First-principles data

HSE predicts that F4 K2 Mn1 (#139) (ε_biax = +1% in the (001) plane) has a calculated band gap of 4.7 eV.

HSE03 gives ordered Ge1.5Si1.5N4 (#5) a calculated direct gap E_g,dir of 4.361 eV.